DFT results

## FeTiGe in P63/mmc, hexagonal
RPA@PBEsol results
remark: doubtful: it includes the strain energy of another functional's geometry
formation energy from the elements: -0.41 eV per atom

## ScHf3P2 in P-4m2, tetragonal
HSE06 results
D(E) averaged from about 0.2 eV below to about 0.2 eV above EF: 0.496 states/eV per atom

## Ni2Ca3O6 in R-3c, rhombohedral
MACE-MPA-0 (machine-learned potential) results
G_VRH: 65.24 GPa
aggregate Young's modulus Y (VRH): 166.5 GPa
single-crystal elastic constant C11: 211.6 GPa
single-crystal elastic constant C12: 82.60 GPa
single-crystal elastic constant C13: 66.95 GPa
single-crystal elastic constant C33: 261.5 GPa

## FeCa2O3 in Immm, orthorhombic
PBEsol results
net magnetic moment μ: 0.42 μ_B/atom